formula  symmetry  case  method  theoretical band gap [eV]
SrBi2S4  R-3m  R-3m ordering, 40% unlike pairs  HSE06+D3(BJ)  1.78
In4Sn4BiSb3  P3m1  -  PBEsol  0.00